Simulation summary

LAK on r2SCAN geometries predicts that c-Ge (Fd-3m) at a substitutional In doping level of 8.1×10²⁰ cm⁻³ (atomic fraction 1.85%) (periodic dopants in charge state q = 0, undoped lattice parameters from r2SCAN, w/o SOC, CB edge taken as E_c(L)) (remark: not checked against measurements) has a doping-induced valence band edge shift (aligned at the host cores) of 0.190 eV, an unfolded weight at the valence band edge E_v of 88 %, a percentage contribution of indium to the valence band maximum (VBM) of 6.0 %, a change in CBM energy due to doping, with the host atom cores as reference of 0.068 eV, a remaining spectral weight at the bottom of the conduction band of 95 % and a proportion of the CBM wavefunction residing on In of 0.7 %.
rev-vdW-DF2 predicts that the reaction Cu(C2H5)* + H* → Cu* + C2H6* on Al-terminated θ-CuAl2(001) (remark: this method puts whole depositions too far uphill; the surface itself rearranges) has a reaction energy with each species adsorbed separately of -0.40 eV.
ωB97M-V//ωB97X-D3(BJ) gives the gas-phase dissociation InH(NEtMe) → In(NEtMe) + H (remark: not checked against measurements) a bond dissociation energy (BDE) at 0 K of 1.10 eV.
r2SCAN gives a Zn atom (bonded to 4 O; 2.30 Å from the defect) at interstitial H (charge +1; as a hydroxyl; nearest metals Zn at 2.3 Å, In at 2.5 Å, Zn at 2.6 Å, In at 2.7 Å and Zn at 3.2 Å) in In-Ga-Zn oxide (amorphous, 1:1:2 metal atomic ratio) (remark: such values missed their lab check; a learned potential made the glass) a C_Q(⁶⁷Zn) of -9.2 MHz and a quadrupolar asymmetry parameter η_Q of 0.58.
r2SCAN+rVV10 predicts that an F atom (bonded to Si; F-Si 1.69 Å; one of 3 alike) of intact adsorbed SiF4 on amorphous Al2O3 surface at a coverage of 7.2 OH per nm² (θ = 0.90 nm⁻²) (remark: one small patch, and a learned potential made the glass; the surface is metastable, as it has a lower form; a bond of the surface opens) has a Δz above the uppermost heavy atom of the adsorbate-free surface of -1.5 Å.
HSE06 on r2SCAN geometries gives a Zn atom (bonded to 5 O at 1.98 to 2.30 Å) in amorphous gallium zinc oxide with an atomic Ga:Zn ratio of 1:2 (melt-quench model no. 1, without defects) (remark: such values missed their lab check; a learned potential made the glass; the sign means little, as η is near 1) a C_Q(⁶⁷Zn) of -15.0 MHz.
harmonic transition-state theory on optB88-vdW//rev-vdW-DF2 gives CF3CO* → CF3* + CO* on Rh(111) precovered with 4.0 N atoms/nm² (lateral cell area: 1.01 nm²) (remark: the same calculation in rev-vdW-DF2 missed its lab check on clean surfaces' barriers) a decadic logarithm of the forward rate coefficient in s⁻¹ at 200 °C of -2.0, a decadic logarithm of the forward rate coefficient in s⁻¹ at 300 °C of 0.7, a decadic logarithm of the forward rate coefficient in s⁻¹ at 400 °C of 2.7 and a log10 of the reverse reaction rate per site in s⁻¹ at unit coverages and 300 °C of -8.3.
r2SCAN predicts that a vacancy on the N site at an a+c threading mixed dislocation (TMD) in hexagonal GaN (space group P6_3mc, no. 186) (slip vector 1/3⟨11-23⟩, slip plane (1-100), line sense [0001], minimum-energy core found, single defect in a cell 10.4 Å long along the line) (remark: not checked against measurements) has a Fermi level above the bulk VBM at which the defect at the core changes between charge states +1 and -1 of 1.90 eV.
LAK on r2SCAN geometries gives a Ga atom (bonded to 5 O; 3.97 Å from the defect) at an O vacancy (charge +2; the missing O was bonded to 2 In and 1 Zn; nearest metals In at 2.2 Å, In at 2.5 Å, Zn at 2.7 Å, Ga at 3.4 Å and Ga at 3.5 Å) in In-Ga-Zn oxide (amorphous, 1:3:2 metal atomic ratio) (remark: such values missed their lab check; a learned potential made the glass; includes a lasting rearrangement of the glass) a ⁷¹Ga quadrupolar coupling constant C_Q of -11.8 MHz.
LAK ΔSCF on r2SCAN geometries gives a Zn atom (with a share of the trapped electrons; neighbours O at 1.95, 1.99 and 2.04 Å; nearest metal Zn at 2.47 Å; 1.82 Å from the defect) at an O vacancy (charge 0; the missing O was bonded to 1 Ga and 3 Zn; nearest metals Ga at 1.6 Å, Zn at 1.8 Å, Zn at 1.8 Å, Zn at 3.1 Å and Ga at 3.4 Å) in amorphous InGaZnO4 (cooled at 3 K/ps) (remark: not checked against measurements; a learned potential made the glass) a zinc 2p core-level binding energy minus its mean value in the film without defects of 0.06 eV.
r2SCAN ΔSCF gives a Pt atom (bonded to 1 O at 2.00 Å and 9 Pt at 2.72 to 2.86 Å; in the electrode's outer plane) in a stack of Pt/a-SiO2/Pt junction with (111)-oriented electrodes (remark: atoms' shifts narrowly missed their lab check; one small model of the interface; the stack has a lower, rebuilt form) a Pt 4f CLS vs. mean BE inside the electrode of 0.35 eV.
LAK + Landauer transport predicts that interstitial C at the asymmetric 35.4° grain boundary (1 -4 1)/(-11 -4 5) (Σ27) in fcc Cu (site ranked 1 of 65 from the most stable by a learned potential, 1.23 solute atoms per nm²) (remark: the same calculation in r2SCAN missed its lab check on pure metals' clean boundaries; the solute changed the boundary's structure) has an impurity-induced excess boundary resistance (resistance × area) of 0.118 fΩ m², a specific resistance of 0.289 fΩ m², a ⟨R⟩, average electron reflection probability of 24.6 % and an area-normalized Landauer conductance of 0.8508 ×10¹⁵ S/m².
LAK on r2SCAN geometries gives an O atom (neighbours Zn at 1.85 Å (which has 4 O), In at 2.13 Å (6 O), In at 2.19 Å (6 O); 3.82 Å from the defect) at an O vacancy (charge 0; the missing O was bonded to 4 In; nearest metals In at 1.7 Å, In at 2.2 Å, In at 2.3 Å, In at 2.6 Å and Zn at 3.1 Å) in amorphous indium zinc oxide with an atomic In:Zn ratio of 1:1 (remark: such values missed their lab check; a learned potential made the glass; includes a lasting rearrangement of the glass) a ¹⁷O quadrupole coupling constant (C_Q) of 2.22 MHz and a quadrupolar asymmetry parameter η_Q of 0.40.
CCSD(T)//ωB97X-D3(BJ) predicts that the gas-phase ion-pair dissociation e⁻ + MnCl(CO)2 → Mn(CO)2⁺ + Cl⁻ + e⁻ (remark: not checked against measurements) has a thermochemical onset at 0 K of 7.27 eV.
r2SCAN gives polar orthorhombic (Pca21) ZrO2 with Ba on 3.12% of the cation sites and compensating vacancies on 1.56% of the O sites ((001) film at -2% biaxial strain, one quasi-random Zr31BaO63 cell) (remark: not checked against measurements) a calculated E_gap (counting any defect levels) of 4.27 eV.
RPBE ΔSCF on r2SCAN+rVV10 geometries gives a C atom (in C6H6N; bonded to N and 2 C, and to W of the surface) of the adsorbed product of the step aniline → NHPh* + H* (aniline dissociates at a bond to H) on clean W(110) (θ = 0.88 nm⁻²) (remark: not checked against measurements; the product may have lower forms) a core-level C 1s binding-energy shift (relative to C bonded to N and 2 C in gaseous aniline, after adding the adsorbate-free surface's work function) of -1.17 eV.
LAK on r2SCAN geometries gives an O atom (bonded to 1 In and 3 Zn at 1.99 to 2.07 Å) in In-Ga-Zn oxide (amorphous, 3:1:2 metal atomic ratio) (melt-quench model no. 3, without defects) (remark: such values missed their lab check; a learned potential made the glass) a ¹⁷O quadrupole coupling constant (C_Q) of -1.48 MHz.
harmonic transition-state theory on r2SCAN+rVV10//rev-vdW-DF2 gives the reaction AlH(CH3)2Cl* + ScCl2* → Al(CH3)2Cl* + ScHCl2* on Al/Sc-terminated Al3Sc(111) (remark: the same calculation in rev-vdW-DF2 missed its lab check on barriers; the barrier may be too low, as DFT didn't follow the whole path) a log10 of the reverse reaction rate per site in s⁻¹ at unit coverages and 300 °C of 12.0.
detailed balance with unit sticking on rev-vdW-DF2 predicts that SiH3N(C(CH3)(NCH3))(CH3) adsorbed on Si-terminated MnP-type RhSi(011) (axes b < a < c) (remark: this method missed its lab check on binding energies; some starts fell apart, so it may be short-lived) has a log10(k_d/s⁻¹) for desorption at 200 °C of 1.9, a log10(k_d/s⁻¹) for desorption at 300 °C of 4.9 and a log10(k_d/s⁻¹) for desorption at 400 °C of 6.9.
RPBE//rev-vdW-DF2 predicts that SiICH3* → SiCH3* + I* on the Si-terminated tetragonal WSi2(112) surface (remark: not checked against measurements) has a reaction energy with each species adsorbed separately of -0.42 eV.
optB88-vdW//rev-vdW-DF2 predicts that AlH2Cp adsorbed on Al-terminated γ-TiAl(110) (remark: the same calculation in rev-vdW-DF2 missed its lab check on binding energies; a bond is so stretched that an adsorbate may be little more than its pieces; some starts fell apart, so it may be short-lived) has a G_ads (harmonic), 10 Pa, 200 °C of -0.82 eV, a G_ads (harmonic), 10 Pa, 300 °C of -0.55 eV and a G_ads (harmonic), 10 Pa, 400 °C of -0.28 eV.
harmonic transition-state theory on RPBE//rev-vdW-DF2 predicts that the reaction AlH(iPr-amd)* → Al(iPr-amd)* + H* on Co(0001) (iPr-amd: N,N'-diisopropylacetamidinate) has a decadic logarithm of the forward rate coefficient in s⁻¹ at 200 °C of 11.0, a decadic logarithm of the forward rate coefficient in s⁻¹ at 300 °C of 11.4, a decadic logarithm of the forward rate coefficient in s⁻¹ at 400 °C of 11.6 and a log10 of the reverse reaction rate per site in s⁻¹ at unit coverages and 300 °C of -13.7.
HSE06//r2SCAN+rVV10 gives structurally rearranged OH-functionalized amorphous SiO2 that has adsorbed 5.5 HF molecules per square nanometer (A = 1.45 nm² per surface cell) (remark: a rebuilt layer, which a real surface needn't reach; one patch of a glass that a learned potential made) a ΔE_vac vs. the unmodified surface (referenced to the potential deep in the slab) of 0.52 eV.
HSE06 gives an O vacancy near the interface of SiO2 on 4H-SiC(11-20) (3.0 Å into the amorphous SiO2 from interface 2, at a site bonded to 2 Si) (remark: one site in one model; this method missed its lab check) an effective correlation energy U_eff at charge state +1 of -1.19 eV.
a collision-limit estimate on ωB97M-V//PBE0-D3(BJ) gives the gas-phase reaction WCl5(NCMe) → WCl5 + MeCN (NCMe: acetonitrile) (remark: not checked against measurements; spin-orbit coupling is treated only roughly) an upper bound on log10(k∞/s⁻¹) at 200 °C of 8.8, an upper bound on log10(k∞/s⁻¹) at 300 °C of 10.2 and an upper bound on log10(k∞/s⁻¹) at 400 °C of 11.1.
HSE06 predicts that a defect pair of a N dopant on an O site and an O vacancy in monoclinic O2Zr (charge 0, spin 1/2, on the O site with 4 Zr at a mean 2.21 Å and the O site with 3 Zr at a mean 2.09 Å, about C1 symmetry, nucleus: Zr with 5 O at 2.06 to 2.29 Å and 1 N at 2.09 Å, 3.48 Å from the atom with the most spin) (remark: hardly checked against measurements for such a metal; the orbital term is left out, and may be large; the isotropic part lacks core polarization) has a ⁹¹Zr anisotropic hyperfine coupling constant b (A∥ = a + 2b) of -8.87 MHz.
r2SCAN+rVV10 gives the Ta_5 cluster on a 1T-HfS2 monolayer (most stable cluster geometry obtained, surface reaction not included) (remark: this method missed its lab check; a much lower form may have been missed; rests on an intact structure that is metastable against reacting with the surface; the program warned about an electronic state) a reaction energy for dissociation into adsorbed fragments of 3 and 2 atoms of 3.81 eV.
rev-vdW-DF2 predicts that Ta–Cl bond cleavage in adsorbed TaCl, leaving Ta* and Cl*, on TaSi2(10-12) with Si termination (remark: this method puts whole depositions too far uphill) has a reaction energy with each species adsorbed separately of 1.25 eV.
HSE06 predicts that interstitial Ta in monoclinic HfO2 (space group P21/c) (net spin 0 μB at charge +3 and 1 μB at charge +2) (remark: the spin is unsure; a lower electronic state was found; such barriers missed their lab check, and real ones can be far lower) has a classical activation energy for electron capture at charge +3, from the CC diagram of 0.64 eV and a Marcus barrier height for electron trapping at the defect with charge +3 of 0.53 eV.
r2SCAN+rVV10 predicts that monoclinic Hf0.5Zr0.5O2, space group P21/c, with La on 3.12% and Ta on 3.12% of cation sites (unstressed, disorder represented by a single Hf15Zr15LaTaO64 quasirandom cell) (remark: not checked against measurements) has a total energy difference with respect to the polar Pca2_1 polymorph of -29.8 meV per formula unit.
r2SCAN+rVV10 gives a periodically repeated stack of (100)-oriented TiO2 and ZrO2 layers on a common anatase lattice (C2/m phase, 2/1 cation-layer periodicity, no external stress) (remark: not checked against measurements) a normalised weight w_O at the valence band edge of 0.98 and a titanium character of the conduction-band-edge states of 0.93.
r2SCAN+rVV10 predicts that BCl3 adsorbed on Si(100)-(2×1), with one OH and one H on each dimer, and every OH on the same side of the row (coverage 0.85 per nm², intact) (remark: at best metastable, as a reacted form is lower in r2SCAN+rVV10) has a d_min(B_ads-O_surf) of 1.52 Å, a shortest donor-H-to-acceptor distance in O-H···Cl hydrogen bonds from the surface of 2.42 Å and a largest change in B-Cl bond length on adsorption of 0.125 Å.